Computed values

Crystal	Symmetry	System	Theory	Remark	Result
rhombohedral Hf4NbC5	No. 166	P_C (site 3 of 3), 1/20 substitution	HSE	doubtful: it includes the strain energy of another functional's geometry	ΔE_sub 0.85 eV
Sc2VC2	C2/c	-	MACE-MPA-0 (machine-learned potential)	-	lowest zone-centre optic mode frequency (negative when imaginary) 125.6 1/cm